First-principles data

Within DFT-r2SCAN, Ba<sub>6</sub>RhPd<sub>2</sub>Ag (space group R3) is found to have a plasma frequency ω<sub>p</sub> of 1.83 eV, a square root of the mean-square Fermi velocity of 3.44 ×10⁵ m/s, a ρλ of 55.0 ×10⁻¹⁶ Ω m², an ω<sub>p</sub>,min of 1.65 eV, a Drude plasma energy (maximum over directions) of 2.15 eV and an electrical resistivity times electron mean free path (ρ·λ) for transport along the best axis of 42.0 ×10⁻¹⁶ Ω m².

Within DFT-r2SCAN, ScCo6Ga5 (space group Cmmm) is found to have a plasma frequency ω<sub>p</sub> of 3.52 eV, a square root of the mean-square Fermi velocity of 4.37 ×10⁵ m/s, a ρλ of 18.3 ×10⁻¹⁶ Ω m², an ω<sub>p</sub>,min of 2.36 eV, a Drude plasma energy (maximum over directions) of 4.24 eV and an electrical resistivity times electron mean free path (ρ·λ) for transport along the best axis of 12.8 ×10⁻¹⁶ Ω m².

V4W3Ru2 (space group P-3m1) was studied in DFT-r2SCAN, where its plasma frequency ω<sub>p</sub> equals 4.42 eV, its square root of the mean-square Fermi velocity equals 4.27 ×10⁵ m/s, its ρλ equals 12.2 ×10⁻¹⁶ Ω m², its ω<sub>p</sub>,min equals 3.92 eV, its Drude plasma energy (maximum over directions) equals 5.28 eV and its electrical resistivity times electron mean free path (ρ·λ) for transport along the best axis equals 9.82 ×10⁻¹⁶ Ω m².

La<sub>2</sub>Ni<sub>2</sub>Zn<sub>15</sub> (space group R-3m) was studied in DFT-r2SCAN, where its plasma frequency ω<sub>p</sub> equals 3.40 eV, its square root of the mean-square Fermi velocity equals 4.08 ×10⁵ m/s, its ρλ equals 19.0 ×10⁻¹⁶ Ω m², its ω<sub>p</sub>,min equals 3.12 eV, its Drude plasma energy (maximum over directions) equals 3.92 eV and its electrical resistivity times electron mean free path (ρ·λ) for transport along the best axis equals 14.8 ×10⁻¹⁶ Ω m².

Within DFT-r2SCAN, CoPd2Te4 (space group C2/m) is found to have a plasma frequency ω<sub>p</sub> of 3.43 eV, a square root of the mean-square Fermi velocity of 4.24 ×10⁵ m/s, a ρλ of 19.1 ×10⁻¹⁶ Ω m², an ω<sub>p</sub>,min of 2.94 eV, a Drude plasma energy (maximum over directions) of 4.01 eV and an electrical resistivity times electron mean free path (ρ·λ) for transport along the best axis of 14.3 ×10⁻¹⁶ Ω m².

FeRh6Pd (space group P4/mmm) was studied in DFT-r2SCAN, where its plasma frequency ω<sub>p</sub> equals 4.80 eV, its square root of the mean-square Fermi velocity equals 3.02 ×10⁵ m/s, its ρλ equals 7.39 ×10⁻¹⁶ Ω m², its ω<sub>p</sub>,min equals 3.77 eV, its Drude plasma energy (maximum over directions) equals 5.23 eV and its electrical resistivity times electron mean free path (ρ·λ) for transport along the best axis equals 6.42 ×10⁻¹⁶ Ω m².

ZnHf<sub>3</sub>N<sub>2</sub> (space group P6<sub>3</sub>/mmc) was studied in DFT-r2SCAN, where its plasma frequency ω<sub>p</sub> equals 3.46 eV, its square root of the mean-square Fermi velocity equals 3.54 ×10⁵ m/s, its ρλ equals 15.8 ×10⁻¹⁶ Ω m², its ω<sub>p</sub>,min equals 3.43 eV, its Drude plasma energy (maximum over directions) equals 3.47 eV and its electrical resistivity times electron mean free path (ρ·λ) for transport along the best axis equals 15.0 ×10⁻¹⁶ Ω m².

La<sub>2</sub>Mg<sub>4</sub>IrPt (space group Amm2) was studied in DFT-r2SCAN, where its plasma frequency ω<sub>p</sub> equals 3.05 eV, its square root of the mean-square Fermi velocity equals 3.74 ×10⁵ m/s, its ρλ equals 21.8 ×10⁻¹⁶ Ω m², its ω<sub>p</sub>,min equals 2.17 eV, its Drude plasma energy (maximum over directions) equals 3.75 eV and its electrical resistivity times electron mean free path (ρ·λ) for transport along the best axis equals 15.4 ×10⁻¹⁶ Ω m².

Ca<sub>2</sub>MnGa<sub>3</sub> (space group Cmcm) was studied in DFT-r2SCAN, where its plasma frequency ω<sub>p</sub> equals 2.83 eV, its square root of the mean-square Fermi velocity equals 4.62 ×10⁵ m/s, its ρλ equals 29.6 ×10⁻¹⁶ Ω m², its ω<sub>p</sub>,min equals 1.13 eV, its Drude plasma energy (maximum over directions) equals 3.74 eV and its electrical resistivity times electron mean free path (ρ·λ) for transport along the best axis equals 18.2 ×10⁻¹⁶ Ω m².

Eu<sub>2</sub>Au<sub>6</sub>Al<sub>3</sub> (space group R-3c) was studied in DFT-r2SCAN, where its plasma frequency ω<sub>p</sub> equals 3.02 eV, its square root of the mean-square Fermi velocity equals 3.61 ×10⁵ m/s, its ρλ equals 22.9 ×10⁻¹⁶ Ω m², its ω<sub>p</sub>,min equals 2.74 eV, its Drude plasma energy (maximum over directions) equals 3.15 eV and its electrical resistivity times electron mean free path (ρ·λ) for transport along the best axis equals 21.0 ×10⁻¹⁶ Ω m².

Ca2ScO3 (space group Immm) was studied in DFT-r2SCAN, where its plasma frequency ω<sub>p</sub> equals 4.19 eV, its square root of the mean-square Fermi velocity equals 5.51 ×10⁵ m/s, its ρλ equals 15.8 ×10⁻¹⁶ Ω m², its ω<sub>p</sub>,min equals 3.79 eV, its Drude plasma energy (maximum over directions) equals 4.40 eV and its electrical resistivity times electron mean free path (ρ·λ) for transport along the best axis equals 14.8 ×10⁻¹⁶ Ω m².

V<sub>2</sub>Ni<sub>9</sub>Ag (space group P4/mmm) was studied in DFT-r2SCAN, where its plasma frequency ω<sub>p</sub> equals 2.51 eV, its square root of the mean-square Fermi velocity equals 2.95 ×10⁵ m/s, its ρλ equals 26.0 ×10⁻¹⁶ Ω m², its ω<sub>p</sub>,min equals 1.45 eV, its Drude plasma energy (maximum over directions) equals 2.90 eV and its electrical resistivity times electron mean free path (ρ·λ) for transport along the best axis equals 20.0 ×10⁻¹⁶ Ω m².

Sr<sub>6</sub>Pd<sub>3</sub>Zn (space group P2<sub>1</sub>/m) was studied in DFT-r2SCAN, where its plasma frequency ω<sub>p</sub> equals 1.74 eV, its square root of the mean-square Fermi velocity equals 2.79 ×10⁵ m/s, its ρλ equals 50.0 ×10⁻¹⁶ Ω m², its ω<sub>p</sub>,min equals 1.49 eV, its Drude plasma energy (maximum over directions) equals 1.86 eV and its electrical resistivity times electron mean free path (ρ·λ) for transport along the best axis equals 43.4 ×10⁻¹⁶ Ω m².

Ta<sub>2</sub>Rh<sub>9</sub>Cu (space group P4/mmm) was studied in DFT-r2SCAN, where its plasma frequency ω<sub>p</sub> equals 4.76 eV, its square root of the mean-square Fermi velocity equals 3.77 ×10⁵ m/s, its ρλ equals 9.40 ×10⁻¹⁶ Ω m², its ω<sub>p</sub>,min equals 3.90 eV, its Drude plasma energy (maximum over directions) equals 5.13 eV and its electrical resistivity times electron mean free path (ρ·λ) for transport along the best axis equals 8.18 ×10⁻¹⁶ Ω m².

bcc Rb was studied in DFT-r2SCAN, where its plasma frequency ω<sub>p</sub> equals 3.82 eV, its square root of the mean-square Fermi velocity equals 7.89 ×10⁵ m/s and its ρλ equals 26.4 ×10⁻¹⁶ Ω m². Experiment gives it a plasma energy of 3.65 eV (from optical plasma edge, core polarisation neglected).

Pt<sub>6</sub>AuGa (space group P4/mmm) was studied in DFT-r2SCAN, where its plasma frequency ω<sub>p</sub> equals 5.63 eV, its square root of the mean-square Fermi velocity equals 4.32 ×10⁵ m/s, its ρλ equals 7.28 ×10⁻¹⁶ Ω m², its ω<sub>p</sub>,min equals 5.42 eV, its Drude plasma energy (maximum over directions) equals 5.73 eV and its electrical resistivity times electron mean free path (ρ·λ) for transport along the best axis equals 7.14 ×10⁻¹⁶ Ω m².

Ca<sub>2</sub>Au<sub>3</sub>Ga<sub>4</sub> (space group Cmce) was studied in DFT-r2SCAN, where its plasma frequency ω<sub>p</sub> equals 4.24 eV, its square root of the mean-square Fermi velocity equals 5.87 ×10⁵ m/s, its ρλ equals 17.4 ×10⁻¹⁶ Ω m², its ω<sub>p</sub>,min equals 3.62 eV, its Drude plasma energy (maximum over directions) equals 4.81 eV and its electrical resistivity times electron mean free path (ρ·λ) for transport along the best axis equals 13.8 ×10⁻¹⁶ Ω m².

CmNi<sub>2</sub>Pt<sub>3</sub> (space group P6/mmm) was studied in DFT-r2SCAN, where its plasma frequency ω<sub>p</sub> equals 4.59 eV, its square root of the mean-square Fermi velocity equals 3.94 ×10⁵ m/s, its ρλ equals 9.79 ×10⁻¹⁶ Ω m², its ω<sub>p</sub>,min equals 4.26 eV, its Drude plasma energy (maximum over directions) equals 5.19 eV and its electrical resistivity times electron mean free path (ρ·λ) for transport along the best axis equals 7.20 ×10⁻¹⁶ Ω m².

ScRuIrGa (space group Pmmm) was studied in DFT-r2SCAN, where its plasma frequency ω<sub>p</sub> equals 5.38 eV, its square root of the mean-square Fermi velocity equals 6.66 ×10⁵ m/s, its ρλ equals 11.5 ×10⁻¹⁶ Ω m², its ω<sub>p</sub>,min equals 5.14 eV, its Drude plasma energy (maximum over directions) equals 5.78 eV and its electrical resistivity times electron mean free path (ρ·λ) for transport along the best axis equals 9.92 ×10⁻¹⁶ Ω m².

Sc<sub>3</sub>Ru<sub>3</sub>SiAs<sub>2</sub> (space group P-62m) was studied in DFT-r2SCAN, where its plasma frequency ω<sub>p</sub> equals 3.73 eV, its square root of the mean-square Fermi velocity equals 5.86 ×10⁵ m/s, its ρλ equals 21.6 ×10⁻¹⁶ Ω m², its ω<sub>p</sub>,min equals 1.06 eV, its Drude plasma energy (maximum over directions) equals 6.29 eV and its electrical resistivity times electron mean free path (ρ·λ) for transport along the best axis equals 7.84 ×10⁻¹⁶ Ω m².

Ba2Pd4Ge3As (space group P-4m2) was studied in DFT-r2SCAN, where its plasma frequency ω<sub>p</sub> equals 3.86 eV, its square root of the mean-square Fermi velocity equals 4.97 ×10⁵ m/s, its ρλ equals 17.9 ×10⁻¹⁶ Ω m², its ω<sub>p</sub>,min equals 2.32 eV, its Drude plasma energy (maximum over directions) equals 4.43 eV and its electrical resistivity times electron mean free path (ρ·λ) for transport along the best axis equals 13.2 ×10⁻¹⁶ Ω m².

AgCuS<sub>4</sub> (space group P2/c) was studied in DFT-r2SCAN, where its plasma frequency ω<sub>p</sub> equals 0.41 eV, its square root of the mean-square Fermi velocity equals 1.84 ×10⁵ m/s, its ρλ equals 572 ×10⁻¹⁶ Ω m², its ω<sub>p</sub>,min equals 0.28 eV, its Drude plasma energy (maximum over directions) equals 0.47 eV and its electrical resistivity times electron mean free path (ρ·λ) for transport along the best axis equals 457 ×10⁻¹⁶ Ω m².

Within DFT-r2SCAN, Hf<sub>2</sub>Ta<sub>3</sub>Ir (space group P6<sub>3</sub>/mmc) is found to have a plasma frequency ω<sub>p</sub> of 3.38 eV, a square root of the mean-square Fermi velocity of 3.90 ×10⁵ m/s, a ρλ of 17.7 ×10⁻¹⁶ Ω m², an ω<sub>p</sub>,min of 3.33 eV, a Drude plasma energy (maximum over directions) of 3.48 eV and an electrical resistivity times electron mean free path (ρ·λ) for transport along the best axis of 15.9 ×10⁻¹⁶ Ω m².

Bi (space group Im-3m) was studied in r2SCAN+rVV10, where its plasma frequency ω<sub>p</sub> equals 10.57 eV, its square root of the mean-square Fermi velocity equals 14.5 ×10⁵ m/s and its ρλ equals 6.44 ×10⁻¹⁶ Ω m².

YPtSi (space group P-6m2) was studied in DFT-r2SCAN, where its plasma frequency ω<sub>p</sub> equals 5.32 eV, its square root of the mean-square Fermi velocity equals 5.68 ×10⁵ m/s, its ρλ equals 10.7 ×10⁻¹⁶ Ω m², its ω<sub>p</sub>,min equals 4.52 eV, its Drude plasma energy (maximum over directions) equals 5.68 eV and its electrical resistivity times electron mean free path (ρ·λ) for transport along the best axis equals 10.4 ×10⁻¹⁶ Ω m².

La<sub>2</sub>Ir<sub>2</sub>Al (space group C2/c) was studied in DFT-r2SCAN, where its plasma frequency ω<sub>p</sub> equals 2.27 eV, its square root of the mean-square Fermi velocity equals 3.32 ×10⁵ m/s, its ρλ equals 33.9 ×10⁻¹⁶ Ω m², its ω<sub>p</sub>,min equals 2.14 eV, its Drude plasma energy (maximum over directions) equals 2.49 eV and its electrical resistivity times electron mean free path (ρ·λ) for transport along the best axis equals 28.6 ×10⁻¹⁶ Ω m².

Y<sub>2</sub>IrAl<sub>7</sub>Ge<sub>4</sub> (space group P-42<sub>1</sub>m) was studied in DFT-r2SCAN, where its plasma frequency ω<sub>p</sub> equals 1.66 eV, its square root of the mean-square Fermi velocity equals 3.59 ×10⁵ m/s, its ρλ equals 73.0 ×10⁻¹⁶ Ω m², its ω<sub>p</sub>,min equals 1.28 eV, its Drude plasma energy (maximum over directions) equals 1.83 eV and its electrical resistivity times electron mean free path (ρ·λ) for transport along the best axis equals 61.9 ×10⁻¹⁶ Ω m².

Ca<sub>4</sub>NiZn<sub>3</sub> (space group Pmm2) was studied in DFT-r2SCAN, where its plasma frequency ω<sub>p</sub> equals 4.03 eV, its square root of the mean-square Fermi velocity equals 4.65 ×10⁵ m/s, its ρλ equals 15.6 ×10⁻¹⁶ Ω m², its ω<sub>p</sub>,min equals 2.92 eV, its Drude plasma energy (maximum over directions) equals 4.95 eV and its electrical resistivity times electron mean free path (ρ·λ) for transport along the best axis equals 10.6 ×10⁻¹⁶ Ω m².

Within DFT-r2SCAN, SrCaPtAg (space group F-43m) is found to have a plasma frequency ω<sub>p</sub> of 4.97 eV, a square root of the mean-square Fermi velocity of 6.34 ×10⁵ m/s and a ρλ of 14.1 ×10⁻¹⁶ Ω m².

Ti<sub>3</sub>RhAl<sub>2</sub>C (space group Fd-3m) was studied in DFT-r2SCAN, where its plasma frequency ω<sub>p</sub> equals 1.49 eV, its square root of the mean-square Fermi velocity equals 1.49 ×10⁵ m/s and its ρλ equals 38.0 ×10⁻¹⁶ Ω m².

Er<sub>2</sub>Pd<sub>2</sub>Pb (space group P4/mbm) was studied in DFT-r2SCAN, where its plasma frequency ω<sub>p</sub> equals 4.45 eV, its square root of the mean-square Fermi velocity equals 5.83 ×10⁵ m/s, its ρλ equals 15.8 ×10⁻¹⁶ Ω m², its ω<sub>p</sub>,min equals 3.80 eV, its Drude plasma energy (maximum over directions) equals 5.52 eV and its electrical resistivity times electron mean free path (ρ·λ) for transport along the best axis equals 11.9 ×10⁻¹⁶ Ω m².

BaRhZnGa2 (space group P4/mmm) was studied in DFT-r2SCAN, where its plasma frequency ω<sub>p</sub> equals 3.29 eV, its square root of the mean-square Fermi velocity equals 3.79 ×10⁵ m/s, its ρλ equals 18.8 ×10⁻¹⁶ Ω m², its ω<sub>p</sub>,min equals 2.99 eV, its Drude plasma energy (maximum over directions) equals 3.44 eV and its electrical resistivity times electron mean free path (ρ·λ) for transport along the best axis equals 16.8 ×10⁻¹⁶ Ω m².